DFT results

| compound | symmetry | case | method | remark | result |
|---|---|---|---|---|---|
| third transition state in the aqueous cleavage of the Si-P bond of SiH2(OH)-PH2 (a cluster model of phosphorus-doped silicon) by F⁻ with NH4⁺ | - | 3 further explicit waters, etchant at 1 mol/L, its parts already together, associative path; at this point: H transfer | B3LYP-D4/C-PCM | - | Si–P distance to the leaving group 4.101 Å; abs(ν_imag) 548 cm⁻¹ |
| ordered Hf0.5Zr0.5O2 | Pc | Ti_Hf-N_O associate, polar orthorhombic phase, Hf and Zr in alternate (001) planes, charge 0, spin 1/2, on the O site with 2 Hf and 1 Zr at a mean 2.11 Å, about C1 symmetry, nucleus: O with 2 Zr at 2.03 to 2.15 Å and 1 Hf at 2.14 Å, 2.88 Å from the atom with the most spin | r²SCAN on HSE06 geometries | this charge is never the stable one | ¹⁷O nuclear quadrupole coupling e²Qq/h 1.74 MHz; Voronoi spin population of the atom 0.018 electrons |
| amorphous mixed oxide of indium, gallium and zinc in the atomic proportions 1:4:1 | - | Ga atom (with a share of the trapped electrons; neighbours O at 1.86, 1.86 and 1.95 Å; nearest metal In at 2.59 Å; 3.9 Å from the defect) at interstitial H (charge -1; as a hydroxyl; nearest metals Ga at 2.5 Å, Zn at 2.5 Å, Ga at 2.5 Å, Ga at 2.5 Å and Ga at 2.7 Å) | r²SCAN | a learned potential made the glass; metals trap two of the electrons, and in HSE06 such forms are almost never as stable as charge +1; includes a lasting rearrangement of the glass | change in atomic-sphere s occupancy Δn_s (same atom, with the defect minus without) 0.10 |
| Al2Au | Fm-3m | Be_Au center, rich limits set by the pure elements or spontaneous vacancies, ignoring other compounds | optB86b-vdW on r²SCAN geometries | not checked against measurements | heat of solution of bulk beryllium at the Au-rich limit 1.65 eV; heat of solution of bulk beryllium at the Al-rich limit 0.33 eV |
| Sn adatom on a free-standing 1T-PtSe2 monolayer with a nearest-neighbour Se divacancy across the layer, one vacancy in the top and one in the bottom face | - | - | r²SCAN+rVV10 | not checked against measurements; leaving the opening costs more | penetration barrier through the sheet from the most stable site 1.45 eV |
| anatase TiO2 | I41/amd | Mg on Ti's site next to N on O's site, charge 0, spin 1/2, about Cs symmetry, nucleus: Mg with 5 O at 1.95 to 2.09 Å, part of the defect, 2.71 Å from the atom with the most spin | PBEsol on HSE06 geometries | the isotropic part lacks core polarization | isotropic part of the ²⁵Mg hyperfine tensor 0.10 MHz; axial component b of the ²⁵Mg hyperfine tensor (A_∥ = A_iso + 2b) -0.15 MHz |
| SiO2 on Si0.5Ge0.5(001) with the in-plane lattice parameter of the Si0.5Ge0.5 fixed to that of Si | - | Si dangling bond (backed by two Si and one Ge, a centre of the Pb family) near the interface, 0.9 Å into the Si0.5Ge0.5 from interface 1, total charge 0, reaction: Si• + H2O → Si-OH + H | LC-ωPBE | one path at one site in one model; the bonds that change differ from those named; the released atom ends up bonded, not free; may include a change elsewhere in the stack; not checked against measurements | transition-state energy, E_TS, with the bare neutral dangling bond and H2O in the gas phase as the energy zero 1.00 eV; final-state energy relative to the isolated neutral dangling bond and gas-phase H2O -0.37 eV |
| monoclinic O2Zr | P21/c | N_O-Cl_O associate, charge +1, spin 1/2, on the O site with 3 Zr at a mean 2.09 Å and the O site with 3 Zr at a mean 2.09 Å, about C1 symmetry, nucleus: O with 3 Zr at 2.04 to 2.22 Å, 2.77 Å from the atom with the most spin | DD-PBE0 on HSE06 geometries | this charge is never the stable one | isotropic hyperfine parameter a for ¹⁷O -9.90 MHz; anisotropic ¹⁷O hyperfine coupling constant b (A∥ = a + 2b) -5.43 MHz; ¹⁷O nuclear quadrupole coupling e²Qq/h -0.79 MHz; Voronoi spin population of the atom 0.032 electrons |
| cubic Y2O3 | Ia-3 | Si on Y's site next to interstitial H, charge +1, spin 1/2, on the Y site with 6 O at a mean 2.28 Å, about C1 symmetry, nucleus: O with 1 H at 1.00 Å and 3 Y at 2.26 to 2.37 Å, 3.1 Å from the atom with the most spin | PBEsol on HSE06 geometries | this charge is never the stable one | isotropic hyperfine parameter a for ¹⁷O -65.7 MHz; anisotropic ¹⁷O hyperfine coupling constant b (A∥ = a + 2b) -14.0 MHz; ¹⁷O nuclear quadrupole coupling e²Qq/h -6.21 MHz; Voronoi spin population of the atom 0.082 electrons |
| SiHI2 adsorbed on Si-terminated C54-TiSi2(111) precovered with 3.9 (Cp) per nm² | - | 1.82 nm² cell | optB88-vdW//rev-vdW-DF2 | the same calculation in rev-vdW-DF2 missed its lab check on clean surfaces; the layer rearranges into a higher form than its reference, and a lower one may exist; an adsorbed state may be short-lived; the layer has a lower arrangement that the search missed; the clean surface's cell may differ in width | adsorption energy difference from the bare surface (positive if weaker) 1.14 eV |
| hydrogen-passivated silicon (111) surface outside the reaction site | - | reaction AsH2C(CH3)3(g) → AsHC(CH3)3* + H* (dissociative adsorption) at two neighbouring top atoms (bare Si and bare Si), 1.15 nm² cell | rev-vdW-DF2//r²SCAN+rVV10 | r2SCAN+rVV10 missed its lab check on barriers | transition-state energy relative to the adsorbed state 0.05 eV; apparent activation energy (TS relative to the separated reactants) -1.22 eV; activation energy of the reverse reaction 1.50 eV |
| tetragonal (P42/nmc) HfO2 with Tb on 6.25% of the cation sites and compensating vacancies on 1.56% of the O sites | - | stress-free, one quasi-random Hf30Tb2O63 cell | HSE06 | not checked against measurements; the tetragonal cell is distorted, and is tetragonal only on average | average high-frequency dielectric constant ε_∞ 4.39 |
| step CH2OH* → CH2* + OH* on the θ phase of CuAl2, (101) facet, Al/Cu-terminated | - | - | optB88-vdW//rev-vdW-DF2 | the same calculation in rev-vdW-DF2 missed its lab check | transition-state energy relative to the adsorbed reactant 0.65 eV |
| Be-doped GaP (F-43m, 6.25% of Ga sites substituted, 1.5×10²¹ cm⁻³) | - | periodic array of neutral dopants, at the undoped r2SCAN lattice, no spin-orbit coupling | TASK on r²SCAN geometries | the same calculation in HSE06 missed its lab check | optical effective mass of the valence-band holes 0.470 m₀; ħω_p 2.13 eV |
| a free-standing (101) film of 6 cation layers cut from tetragonal (P42/nmc) HfO2 | - | indexed on a 3.6 × 3.6 × 5.2 Å cell, with 2 H2O taken up on each face, doped with 2 N for O and 1 O vacancy per 45 Å² cell, dopants in the outermost cation layer at the face with the lower vacuum level before doping | r²SCAN+rVV10 | not checked against measurements; the doped film is only metastable; sensitive to the arrangement of H | mean bond-vector displacement upon doping in cation plane 1, counted from the undoped film's higher-vacuum-level face 0.02 Å; mean bond-vector displacement upon doping in cation plane 2, counted from the undoped film's higher-vacuum-level face 0.11 Å; mean bond-vector displacement upon doping in cation plane 3, counted from the undoped film's higher-vacuum-level face 0.30 Å; mean bond-vector displacement upon doping in cation plane 4, counted from the undoped film's higher-vacuum-level face 0.46 Å; mean bond-vector displacement upon doping in cation plane 5, counted from the undoped film's higher-vacuum-level face 0.57 Å; mean bond-vector displacement upon doping in cation plane 6, counted from the undoped film's higher-vacuum-level face 0.72 Å |
| Al | Fm-3m | random substitution of aluminum by fluorine, 5.8 per 100 lattice sites | r²SCAN on PBEsol geometries | many defects may have changed form on relaxing | approximate Al share of the projected DOS at the Fermi level 97 %; approximate F share of the projected DOS at the Fermi level 3 % |
| InGaZnO4 (amorphous, quench rate = 3 K/ps) | - | O atom (bonded to 1 In, 2 Ga and 1 Zn; 3.28 Å from the defect) at an O vacancy with one H 2.2 Å away (charge -1; as H on metal; the missing O was bonded to 2 Ga and 1 Zn; the metals nearest to the vacant site are Ga at 1.6 Å, Ga at 1.6 Å, Zn at 2.1 Å, Ga at 3.2 Å and Zn at 3.4 Å) | HSE06 on r²SCAN geometries | such values missed their lab check; a learned potential made the glass; metals trap two of the electrons, and in HSE06 such forms are almost never as stable as charge +1 | nuclear quadrupole coupling constant C_Q of ¹⁷O 3.67 MHz |
| hydroxylated (111) surface of bixbyite-type In2O3 with a bridging OH coverage of 3.4 nm⁻² | - | surface In atom (bonded to 5 O; 1.5 Å below the adsorbate-free surface's top heavy atom) beside the adsorbed product of the step O-H* + Si2Cl6 → O-Si(SiCl3)Cl2* + HCl (SiCl3 = trichlorosilyl), coverage 0.56 per nm² | PBEsol ΔSCF on r²SCAN+rVV10 geometries | its lab check passed, but had no case like this; its calibration, in a metal, may not carry over; the product may have lower forms | BE(In 3d5/2) relative to E_vac of the surface prior to adsorption (single-line experimental calibration) 448.66 eV |
| N transfer from adsorbed HfNI3 to the Hf/N-terminated HfN(100) surface to give HfI3* and N* | - | - | harmonic transition-state theory on r²SCAN+rVV10//rev-vdW-DF2 | the same calculation in rev-vdW-DF2 missed its lab check on barriers; further bonds break past the saddle | log10 of the forward rate constant in s⁻¹ at 200 °C -22.2; log10 of the forward rate constant in s⁻¹ at 300 °C -16.2; log10 of the forward rate constant in s⁻¹ at 400 °C -11.9; 300 °C reverse rate constant per site at unit coverages, log10(k/s⁻¹) 7.8 |
| V_O near the HfO2/GaN(0001) interface | - | 0.8 Å into the amorphous HfO2 from interface 1, the Ga face, (0001), of GaN against HfO2, total charge +1, reaction: H in the O vacancy → the vacancy + H on a nearby anion | HSE06 + transition-state theory with a kT/h prefactor | one path at one site in one model; not checked against measurements | log10 of the ZPE-corrected forward rate constant in s⁻¹ at 125 °C -11.5; log10 of the ZPE-corrected forward rate constant in s⁻¹ at 400 °C -1.3 |
| ordered Mg0.5Zn0.5Se | P-4m2 | C_Mg center, an ordered alloy, in the growth that favours it most, with chemical potentials relative to the elements of 0 eV for C and -2.88 eV for Mg | r²SCAN+rVV10 with HSE06 band edges | an unsure finite-size correction; not checked against measurements | formation energy at the VBM for charge state -3 12.82 eV |
| a-HfO2/a-InGa3Zn2O8 stack | - | added F atom (bonded to 2 Ga at 1.84 to 2.03 Å with an angle of 136°; 1.7 Å into the amorphous InGa3Zn2O8 from the interface) at an O vacancy with added 2 F (charge 0; 1.4 Å into the amorphous InGa3Zn2O8 from the interface) in a stack | HSE06 ΔSCF | atoms' shifts narrowly missed their lab check; one small model of the interface; includes a wider rearrangement of the stack | F 1s photoelectron binding energy E_b (from the a-InGa3Zn2O8 valence-band top, scale anchored to one experimental line) 682.76 eV |
| h-BN | P63/mmc | C on B's site next to N on B's site, at the measured lattice, charge 0, spin 1/2, about C1 symmetry, nucleus: B with 3 N at 1.45 to 1.47 Å, 2.49 Å from the atom with the most spin | r²SCAN on HSE06 geometries | in a test radical the isotropic part was over 25% off the all-electron value | ¹¹B Fermi contact term A_iso 13.9 MHz; b(¹¹B) (A∥ = a + 2b) 2.53 MHz |
| saturated AlN(10-10) with one Al–OH bond per topmost Al and one N–H bond per topmost N | - | band of the symmetric Si-C stretch of CH3 bonded to Si (one mode per cell) at the reacting site after the step O-H* + SiMe3(NMe2) → O-SiMe3* + HNMe2, 0.9 nm² cell | PBEsol | the product may have lower forms | harmonic frequency 633 cm⁻¹ |